Computed values

cinnabar-type HgSe, point defect Bi_Se, 1 out of 12
functional: r2SCAN
total magnetization of the cell: 0.999 Bohr magnetons
largest single-site spin moment (m_max): 0.409 Bohr magnetons

NiC2O4 (space group P21/c), Pt substituting for Ni, 1 in 4
functional: PBEsol
remark: not the ground state; doubtful: the moment doesn't fit the electron count, so bands are partly filled on this k-mesh
total magnetization of the cell: 5.588 Bohr magnetons
largest single-site spin moment (m_max): 1.514 Bohr magnetons

MgZn3S2Se2 (space group P3m1), neutral Zn interstitial, 64-atom cell
functional: LDA
total magnetization of the cell: 0.000 Bohr magnetons
largest single-site spin moment (m_max): 0.000 Bohr magnetons

FePO4 (space group P-1), point defect Li_i[0], 36-atom host supercell
functional: PBEsol
remark: doubtful
total magnetization of the cell: 0.114 Bohr magnetons
largest single-site spin moment (m_max): 3.771 Bohr magnetons

layered antiperovskite Li7O2Br3 (space group I4/mmm), point defect V_Br[0] (12-fold site), 24-atom host supercell
functional: LDA
total magnetization of the cell: 1 Bohr magnetons
largest single-site spin moment (m_max): 0.024 Bohr magnetons

γ-Ba4Ta2O9 (space group P6_3/m), point defect Rb_Ba (site 3 of 3), 1 out of 8
functional: r2SCAN
total magnetization of the cell: 1 Bohr magnetons
largest single-site spin moment (m_max): 0.251 Bohr magnetons

zinc-blende BeS (space group F-43m), Si substituting for S, 1 in 27
functional: TASK
total magnetization of the cell: 1.988 Bohr magnetons
largest single-site spin moment (m_max): 0.477 Bohr magnetons

inverse Heusler Fe2CoGe, point defect Ru_Ge, 1 out of 8
functional: PBEsol
remark: doubtful
total magnetization of the cell: 42.56 Bohr magnetons

Li3NbO4 (space group I-43m), point defect Zn_Nb, 1 out of 4
functional: PBEsol
total magnetization of the cell: 3 Bohr magnetons
largest single-site spin moment (m_max): 0.540 Bohr magnetons

Li2SnF6 (space group P4_2/mnm), point defect V_F[0] (site 1 of 2), 36-atom host supercell
functional: PBEsol
total magnetization of the cell: 1 Bohr magnetons
largest single-site spin moment (m_max): 0.371 Bohr magnetons

BeZnTe2 (space group P-4m2), point defect H_i[0], 32-atom host supercell
functional: PBEsol+D3(BJ)
total magnetization of the cell: 1 Bohr magnetons
largest single-site spin moment (m_max): 0.259 Bohr magnetons

wolframite-type NiMoO4, point defect Ta_Mo, 1 out of 4
functional: SOGGA11
remark: doubtful
total magnetization of the cell: 7.053 Bohr magnetons

Mg2SnGeN4 (space group Pmn2_1), point defect In_Sn, 1 out of 4
functional: LDA
remark: doubtful: the moment doesn't fit the electron count, so bands are partly filled on this k-mesh
total magnetization of the cell: 0.890 Bohr magnetons
largest single-site spin moment (m_max): 0.117 Bohr magnetons

Sn2BiTaO6 (space group R3), point defect Ga_Sn (site 2 of 2), 1 out of 8
functional: r2SCAN
total magnetization of the cell: 1 Bohr magnetons
largest single-site spin moment (m_max): 0.159 Bohr magnetons

Mg2ZnWO6 (space group R3), point defect Au_Mg (site 2 of 2), 1 out of 8
functional: r²SCAN+rVV10
total magnetization of the cell: 1 Bohr magnetons
largest single-site spin moment (m_max): 0.506 Bohr magnetons

Ba2BiInSe5 (space group Cmc21), Ti substituting for Bi, 25% Ti
functional: vdW-DF-C09
remark: doubtful: the moment doesn't fit the electron count, so bands are partly filled on this k-mesh
total magnetization of the cell: 0.889 Bohr magnetons
largest single-site spin moment (m_max): 0.864 Bohr magnetons